We ran PBEsol on Ba2Bi2S5 (C2/m, no. 12) and found that its θ_D^el is 205.1 K.

We ran WC on a neutral La antisite on the Ga site in La5Ga2Sn (I4/mcm, no. 140) (simulation box of 32 atoms) and found that its N(E) within ~0.4 eV of E_F is 1.139 states/eV per atom.

We ran BEEF-vdW on a (010)-oriented Ba2Cu3O5 surface (Immm, no. 71) (slab thickness = 3.9 Å) (remark: doubtful: it includes the strain energy of another functional's geometry) and found that its E_surf is 0.60 J/m².

We ran N12 on C substituting for N (site 2 of 3) in ScIn5N6 (P31m) (1 in 18) and found that its substitution energy is 3.43 eV.

We ran PBEsol on the (010) surface of TlCdSb (Pnma) (9.9 Å film) and found that its E_vac − E_VBM is 4.08 eV.

We ran TM on a neutral Y vacancy (site 1 of 2) in SrY4Se5 (R-3m) (30-atom cell, from the pure elements) (remark: doubtful: it includes the strain energy of another functional's geometry) and found that its E_f is 1.03 eV.

We ran HSE12s on a nanosheet of W2MoS4Te2 (Cm, no. 8) (2L) (remark: doubtful) and found that its E_vac − E_CBM is 3.16 eV.

When a Cl-for-F substitution in Cs3TeO3F3 (R3, no. 146) (site fraction 1/9) is calculated with HSE06, the a-axis lattice constant is 6.757 Å, the unit cell dimension c is 17.62 Å, the ⟨d_NN⟩ at the dopant site is 2.690 Å and the relative change in volume per atom is 4.635 %.

We ran MACE-MPA-0 (machine-learned potential) on a (010)-oriented double perovskite MgLa2IrO6 surface (slab thickness = 5.6 Å) and found that its E_surf is 1.08 J/m².

When V5Rh4Pd (P4/mmm, no. 123) is calculated with PBEsol, the N(E) within ~0.4 eV of E_F is 1.052 states/eV per atom, the Voigt–Reuss–Hill shear modulus is 111.9 GPa, the Young's modulus (Voigt–Reuss–Hill average) is 292.0 GPa, the C11 is 462.7 GPa, the C12 is 114.4 GPa and the C13 is 171.3 GPa.

We ran r²SCAN on Ti3MoSi4 (Pmmm, no. 47) and found that its N(E) within ~0.4 eV of E_F is 0.558 states/eV per atom.

When SrHfO3 (R-3c) is calculated with DD-r2SCANH, the calculated widest band gap in the vicinity of the Fermi level is 6.869 eV and the calculated energy separation between the highest filled and lowest empty states is 6.869 eV. Measurements on SrHfO3 (cubic perovskite, Pm-3m) find a band gap of 6.1 eV.